DFT results

We ran HSEsol on monoclinic ordered CrSe₁.₂₅S₀.₇₅ (#8) (remark: doubtful: it includes the strain energy of another functional's geometry) and found that its energy of mixing from CrS2 and CrSe2 in the P63/mmc structure is 0.313 meV/atom.
When monoclinic ordered CrSe₁.₅S₀.₅ (#8) is calculated with HSE06 (remark: doubtful: it includes the strain energy of another functional's geometry), the energy of mixing from CrS2 and CrSe2 in the P63/mmc structure is -281.5 meV/atom.